First-principles data

Ta2PtS6 (C2/m), P_S center (site 1 of 3), 1 of 18 replaced / r²SCAN / average DOS within approximately ±0.4 eV of the Fermi level 0.146 states/eV per atom